Computed values

We ran PBE+D3 on the (1 1 0) surface plane of tetragonal ordered Mg0.5Cd0.5Se in I-42d, No. 122 (4.2-Å-thick slab) and found that its ionization potential (IP) is 6.0 eV.

We ran DFT (PBEsol) on B2 AuZn in Pm-3m and found that its average DOS within approximately ±0.2 eV of the Fermi level is 0.238 states/eV per atom and its ⟨vF⟩ is 14.82 10⁵ m/s.

We ran DFT (PBE) on cubic ordered In0.75Ga0.25N in P-43m, No. 215 (remark: doubtful) and found that its θD^el is 401.7 K.

When tetragonal CoRuSi2 in P4/mmm, No. 123 is calculated with DFT (PBEsol), the elastic constant C33 is 444.9 GPa and the elastic constant C44 is 78.74 GPa.